First-principles data

Sc4Y3 [Immm, no. 71] was studied in r²SCAN, where its shortest Sc–Sc distance equals 3.30 angstrom and its distance between the nearest yttrium and scandium atoms equals 3.39 angstrom.

Within r²SCAN, Ir2CaSiAs [P4/nmm, no. 129] is found to have an EFG tensor eigenvalue V_zz for Ca of 1.11 ×10²¹ V/m², a (V_xx − V_yy)/V_zz at the Ca site of 0.00, an unsigned quadrupole coupling constant (QCC) of Ca of 1.10 MHz, a highest nuclear quadrupole resonance frequency of calcium of 0.235 MHz, an EFG tensor eigenvalue V_zz for Si of -2.51 ×10²¹ V/m² and a (V_xx − V_yy)/V_zz at the Si site of 0.00.

Within r²SCAN, RuMn3Y2Si4 [P-4m2, no. 115] is found to have a mean atomic volume of 16.6 A^3/atom.

PbU2S5 [P21/c] was studied in r²SCAN shifted to the HSE06 gap, where its calculated absorption threshold measured from the band-gap energy equals 0.01 eV, its direct absorption onset at α = 10 μm⁻¹ equals 1.89 eV, its α at 589 nm (direct transitions only) equals 16 per μm and its ideal solar conversion efficiency of a 0.5 micron thick PV cell without phonon-assisted absorption equals 25.1 %.

delta-Al3Pd2 was studied in r²SCAN, where its bulk modulus B equals 141 GPa.

In3Ag2Y2 [C2/m, no. 12] was studied in r²SCAN, where its shear modulus G equals 35.3 GPa, its modulus of elasticity equals 91.6 GPa, its Poisson's ratio ν equals 0.30, its mass density equals 7.47 g/cm^3, its bulk modulus equals 74.4 GPa and its Ranganathan–Ostoja-Starzewski anisotropy index equals 0.41.

RuTa2Te4 [P-1, no. 2] was studied in r²SCAN+rVV10, where its 5p orbital population per Te atom (occupied states) equals 4.2 and its centroid of the occupied Te 5p PDOS (E_F = 0) equals -3.12 eV.

Within r²SCAN+rVV10, AsSe [P-3m1, no. 164] is found to have an average Bader volume per As atom of 19.8 Å^3 and an average Bader volume per Se atom of 26.2 Å^3.